r2SCAN+rVV10 run on HfCl4 on unpassivated amorphous HfO2, coverage 0.84 per nm², intact (remark: partly dissociated, with a bond stretched by over 18%; one small patch, and a learned potential made the glass; at best metastable, as a reacted form is lower in r2SCAN+rVV10) finished: shortest Cl_ads–Hf_surf bond distance = 2.44 angstrom, shortest Hf_ads–O_surf bond distance = 2.04 angstrom, largest adsorption-induced change in Hf-Cl bond length = 0.507 angstrom